Computed values

| compound | case | functional | remark | O 1s XPS binding energy shift (initial-state approximation) referenced to the mean of all O sites in the defect-free film [eV] | initial-state O 1s core-level binding energy shift relative to the same atom in the defect-free structure [eV] |
|---|---|---|---|---|---|
| amorphous InGaZnO4 (cooled at 3 K/ps) | O atom (bonded to 1 In, 1 Ga and 1 Zn; 3.57 Å from the defect) at interstitial H (charge +1; as a hydroxyl; nearest metals Zn at 2.3 Å, In at 2.7 Å, In at 2.7 Å, In at 2.8 Å and Zn at 3.0 Å) | r²SCAN | not checked against measurements; a learned potential made the glass; without the cell's charged background, about 0.2 eV higher per unit of positive charge; with the core hole its sign may differ | 0.01 | 0.53 |